[binary-encounter-Bethe (BEB) theory on Hartree-Fock orbitals with an ωB97M-V threshold] gaseous ZnMe2(SMe2), name: (dimethyl sulfide)dimethylzinc (remark: not checked against measurements): electron-impact total ionization cross section (TICS) at 70 eV = 18.5 Å², electron-impact total ionization cross section (TICS) at 100 eV = 17.9 Å², electron-impact total ionization cross section (TICS) at 200 eV = 14.3 Å², electron-impact total ionization cross section (TICS) at 500 eV = 8.59 Å², electron-impact total ionization cross section (TICS) at 1000 eV = 5.30 Å²
[binary-encounter-Bethe (BEB) theory on Hartree-Fock orbitals with an ωB97M-V threshold] gaseous Ge(OMe)2, name: dimethoxogermanium (remark: not checked against measurements): electron-impact total ionization cross section (TICS) at 70 eV = 11.5 Å², electron-impact total ionization cross section (TICS) at 100 eV = 11.4 Å², electron-impact total ionization cross section (TICS) at 200 eV = 9.28 Å², electron-impact total ionization cross section (TICS) at 500 eV = 5.55 Å², electron-impact total ionization cross section (TICS) at 1000 eV = 3.38 Å²
[binary-encounter-Bethe (BEB) theory on Hartree-Fock orbitals with an ωB97M-V threshold] gaseous MnI2, name: manganese diiodide (remark: not checked against measurements; its ionization threshold is unsure; Hartree-Fock's electronic state may differ from DFT's): electron-impact total ionization cross section (TICS) at 70 eV = 13.4 Å², electron-impact total ionization cross section (TICS) at 100 eV = 12.4 Å², electron-impact total ionization cross section (TICS) at 200 eV = 9.19 Å², electron-impact total ionization cross section (TICS) at 500 eV = 5.23 Å², electron-impact total ionization cross section (TICS) at 1000 eV = 3.15 Å²
[binary-encounter-Bethe (BEB) theory on Hartree-Fock orbitals with an ωB97M-V threshold] gaseous CH2F, name: fluoromethyl radical (remark: not checked against measurements): electron-impact total ionization cross section (TICS) at 70 eV = 3.38 Å², electron-impact total ionization cross section (TICS) at 100 eV = 3.50 Å², electron-impact total ionization cross section (TICS) at 200 eV = 3.04 Å², electron-impact total ionization cross section (TICS) at 500 eV = 1.92 Å², electron-impact total ionization cross section (TICS) at 1000 eV = 1.20 Å²
[binary-encounter-Bethe (BEB) theory on Hartree-Fock orbitals with an ωB97M-V threshold] gaseous Si(nPr)Cl2, name: dichloro(propyl)silicon (remark: not checked against measurements): electron-impact total ionization cross section (TICS) at 70 eV = 16.9 Å², electron-impact total ionization cross section (TICS) at 100 eV = 16.3 Å², electron-impact total ionization cross section (TICS) at 200 eV = 12.7 Å², electron-impact total ionization cross section (TICS) at 500 eV = 7.28 Å², electron-impact total ionization cross section (TICS) at 1000 eV = 4.37 Å²
[binary-encounter-Bethe (BEB) theory on Hartree-Fock orbitals with an ωB97M-V threshold] gaseous SiF3(NEtMe), name: (ethylmethylamino)trifluorosilane (remark: not checked against measurements): electron-impact total ionization cross section (TICS) at 70 eV = 13.8 Å², electron-impact total ionization cross section (TICS) at 100 eV = 14.1 Å², electron-impact total ionization cross section (TICS) at 200 eV = 12.0 Å², electron-impact total ionization cross section (TICS) at 500 eV = 7.50 Å², electron-impact total ionization cross section (TICS) at 1000 eV = 4.66 Å²
[binary-encounter-Bethe (BEB) theory on Hartree-Fock orbitals with an ωB97M-V threshold] gaseous BBr3(SMe2), name: tribromo(dimethyl sulfide)boron (remark: not checked against measurements): electron-impact total ionization cross section (TICS) at 70 eV = 22.5 Å², electron-impact total ionization cross section (TICS) at 100 eV = 21.3 Å², electron-impact total ionization cross section (TICS) at 200 eV = 16.2 Å², electron-impact total ionization cross section (TICS) at 500 eV = 9.15 Å², electron-impact total ionization cross section (TICS) at 1000 eV = 5.46 Å²
[binary-encounter-Bethe (BEB) theory on Hartree-Fock orbitals with an ωB97M-V threshold] gaseous SbH2(OiPr), name: dihydrido(isopropoxo)antimony (remark: not checked against measurements): electron-impact total ionization cross section (TICS) at 70 eV = 14.3 Å², electron-impact total ionization cross section (TICS) at 100 eV = 13.8 Å², electron-impact total ionization cross section (TICS) at 200 eV = 10.9 Å², electron-impact total ionization cross section (TICS) at 500 eV = 6.32 Å², electron-impact total ionization cross section (TICS) at 1000 eV = 3.82 Å²